r2SCAN gives a small hole polaron in Zn2NaRbP2 [P-3m1, No. 164] (remark: no self-trapped carrier was found) a self-trapping energy of 0.00 eV.